First-principles data

When FeCu2Al7 (P4/mnc) is calculated with DFT-PBEsol, the high-energy cut-off of the phonon spectrum is 53 meV.
When NbPdSi (Pnma) is calculated with DFT (r2SCAN), the high-energy cut-off of the phonon spectrum is 48 meV.
We ran PBEsol on HSE06 bands on holes in thortveitite-type Sc2Si2O7 (remark: At their thermal speed the carriers would travel less than 0.5 nm between collisions, so transport in bands, which the calculation assumes, doesn't hold) and found that its high-energy cut-off of the phonon spectrum is 152 meV.
We ran DFT (r2SCAN) on BaCuIn2Ge (I4mm) and found that its high-energy cut-off of the phonon spectrum is 23 meV.
We ran PBEsol with spin–orbit coupling on SrAu4Cd2 (I4/mmm) and found that its high-energy cut-off of the phonon spectrum is 24 meV.
When LaPtAuGa2 (P4/nmm) is calculated with DFT (r2SCAN), the high-energy cut-off of the phonon spectrum is 27 meV.
We ran PBEsol with spin–orbit coupling on Hf2TiN (Immm) and found that its high-energy cut-off of the phonon spectrum is 80 meV.
We ran DFT (r2SCAN) on InP3 (R-3m) and found that its high-energy cut-off of the phonon spectrum is 55 meV.
We ran PBEsol with spin–orbit coupling on half-Heusler ZrNiBi and found that its high-energy cut-off of the phonon spectrum is 24 meV.
We ran PBEsol on HSE06 bands with spin–orbit coupling on holes in tetragonal PbTiO3 (P4mm) and found that its high-energy cut-off of the phonon spectrum is 107 meV.
We ran DFT (r2SCAN) on NiPd3Si4 (P2_1/m) and found that its high-energy cut-off of the phonon spectrum is 51 meV.
We ran PBEsol on HSE06 bands on electrons in chalcopyrite CdSiAs2 and found that its high-energy cut-off of the phonon spectrum is 50 meV.